Q: What does BEEF-vdW give for Co5Pt [P-62m, hexagonal]?
A: The magnetic moment is 1.4 μB/atom.

Task: estimate the MS-B86bl result for Cu2DySi2 [I4/mmm, tetragonal] (uniaxial [001] strain of +2%, laterally clamped) (remark: doubtful: the cells may be in different spin or electronic states, so their differences needn't come from the stated change).
Answer: magnetic moment 1.0 μB/atom